First-principles data

crystal, symmetry, system, theory, remark, result
WHfSi, Pnma, -, HISS, -, electronic density of states near the Fermi level (within about 0.4 eV) 0.283 states/eV per atom
Cd6SSe2Te3, Pmm2, "arsenic-for-selenium substitution, 1 in every 4 substituted", mBEEF, "doubtful: the moment doesn't fit the electron count, so bands are partly filled on this k-mesh", M_tot per cell 0.663 μ_B; largest local spin magnetic moment μ_spin 0.164 μ_B
AlMn3Sc2, R-3m, "lutetium-for-scandium substitution, 1 in every 8 substituted", MS-PBEl, -, electronic density of states near the Fermi level (within about 0.4 eV) 0.838 states/eV per atom
TlBC4N4, C2/c, "germanium-for-carbon substitution, 1 in every 16 substituted", DFT (PBEsol), doubtful: the cell isn't fully relaxed, calculated largest gap near EF 2.528 eV; calculated HOMO-LUMO energy gap ΔEHL 2.528 eV
Y2Sb, I4/mmm, "Bi substituting for Sb, 1 in 10", DFT (r2SCAN), -, lattice parameter a 4.454 Å; unit-cell edge length c 17.05 Å; ⟨d⟩ from the doped site to its 9 NNs 3.264 Å; ΔV_atom/V_atom 0.512 %
ReW2Mo2S9Te, Cm, -, mBEEF, -, electronic density of states near the Fermi level (within about 0.4 eV) 0.327 states/eV per atom; spin polarization P close to the Fermi level 13.32 %; largest local spin magnetic moment μ_spin 0.506 μ_B
Cs2RhF6, P-3m1, -, DFT (PBEsol), -, heat of formation -2.2 eV atom⁻¹
Au2Ti, I4/mmm, "iron-for-titanium substitution, 1 in every 9 substituted", DFT (r2SCAN), -, electronic density of states near the Fermi level (within about 0.4 eV) 0.541 states/eV per atom; spin polarization P close to the Fermi level 21.37 %; largest local spin magnetic moment μ_spin 3.465 μ_B
BiSn2Cu3, P63/mmc, "(10-10) surface, 3.6 Å thick film", HISS, "doubtful: the k-mesh, or the interpolation on it, may be too coarse", WF 4.5 eV
UKF6, R-3, "(11-20) surface, 3.8 Å thick film", LDA+U, -, IP 8.6 eV
ZrLaSi, P4/nmm, -, DFT (r2SCAN), -, electronic density of states near the Fermi level (within about 0.4 eV) 1.089 states/eV per atom
NaCl-type NpS, -, "(110) surface, 9.6 Å thick film", DFT (LDA), -, γ_surf 1.8 J/m^2
Ga4In3TlC6, Pm, -, PET-MAD-S 1.6 (machine-learned potential), -, mean atomic volume 15 Å^3/atom
GaNiFe2, I4/mmm, -, PBEsol+DMFT, -, maximum long-time d-shell magnetic moment in the paramagnetic phase 1.747 μ_B; instantaneous d-shell moment (maximum over sites) 2.304 μ_B
Pt3AgSr12, R-3, -, SG4, doubtful: it includes the strain energy of another functional's geometry, heat of formation -0.3 eV atom⁻¹
Sc2ZnAl3, P63/mmc, -, DFT (PBEsol), -, mean atomic volume 17 Å^3/atom